[r²SCAN+rVV10] La4Si2TeS [R-3m]: shear modulus G = 34 GPa, Young's modulus (Y) = 86 GPa
[DFT (r2SCAN)] Re2O7 [P212121]: shear modulus G = 16 GPa, Young's modulus (Y) = 37 GPa
[r²SCAN+rVV10] GeSi5C6 [P-4m2]: shear modulus G = 195 GPa, Young's modulus (Y) = 453 GPa
[DFT (r2SCAN)] Fe5Co2Ga [P4/mmm]: shear modulus G = 68 GPa, Young's modulus (Y) = 181 GPa
[r²SCAN+rVV10] Ag2MgP2S6 [C2/c]: shear modulus G = 18 GPa, Young's modulus (Y) = 48 GPa
[DFT (r2SCAN)] Al2BiYO6 [R3]: shear modulus G = 107 GPa, Young's modulus (Y) = 265 GPa
[r²SCAN+rVV10] Nb2WMo2O14 [Cm]: shear modulus G = 54 GPa, Young's modulus (Y) = 135 GPa
[DFT-PBEsol] Cu2TlTe2 [I4/mmm]: shear modulus G = 17 GPa, Young's modulus (Y) = 45 GPa
[DFT (r2SCAN)] Ti2BN [Cm]: shear modulus G = 168 GPa, Young's modulus (Y) = 407 GPa
[DFT (r2SCAN)] IrBa4O6 [R-3c]: shear modulus G = 38 GPa, Young's modulus (Y) = 99 GPa
[DFT (r2SCAN)] Ag3SbS3 [P212121]: shear modulus G = 8 GPa, Young's modulus (Y) = 21 GPa
[DFT (r2SCAN)] PtCuO2 [Pmna]: shear modulus G = 49 GPa, Young's modulus (Y) = 134 GPa
[DFT (r2SCAN)] CsTa2Se4 [Pmmn]: shear modulus G = 22 GPa, Young's modulus (Y) = 57 GPa
[DFT (r2SCAN)] MgCaTe2 [R-3m]: shear modulus G = 27 GPa, Young's modulus (Y) = 68 GPa
[DFT (r2SCAN)] Si4O7Te [P-62c]: shear modulus G = 21 GPa, Young's modulus (Y) = 44 GPa
[DFT (r2SCAN)] VCr2BO6 [Pna21]: shear modulus G = 114 GPa, Young's modulus (Y) = 290 GPa
[DFT (r2SCAN)] Mg12TeS11 [Pmmm]: shear modulus G = 53 GPa, Young's modulus (Y) = 130 GPa
[r²SCAN+rVV10] SnRbCsGeI4Br2 [P21]: shear modulus G = 6 GPa, Young's modulus (Y) = 16 GPa
[r²SCAN+rVV10] SrY2Te4 [I-42d]: shear modulus G = 22 GPa, Young's modulus (Y) = 52 GPa
[r²SCAN+rVV10] AlZnBaNaSe4 [P4/nbm]: shear modulus G = 24 GPa, Young's modulus (Y) = 61 GPa
[r²SCAN+rVV10] Mo2CCl2 [P-3m1]: shear modulus G = 29 GPa, Young's modulus (Y) = 75 GPa
[r²SCAN+rVV10] HgLi2Cl4 [Cmmm]: shear modulus G = 13 GPa, Young's modulus (Y) = 34 GPa
[DFT (r2SCAN)] LaSiBO5 stillwellite [P31]: shear modulus G = 68 GPa, Young's modulus (Y) = 178 GPa
[DFT (r2SCAN)] Li5Te2Br [Imm2]: shear modulus G = 13 GPa, Young's modulus (Y) = 32 GPa